First-principles data

| Formula | Space group | Case | Functional | Average surface stress (f_xx + f_yy)/2 (positive in tension) [N/m] |
|---|---|---|---|---|
| GeSe2F5(010) | C2/m | outermost layer GeSe2F5, subsurface GeSe2F5 | r2SCAN+rVV10 | -0.2 |
| Sc5SiS5(010) | C2/m | outermost layer Sc5SiS5, subsurface Sc5SiS5 | r2SCAN meta-GGA | 1.3 |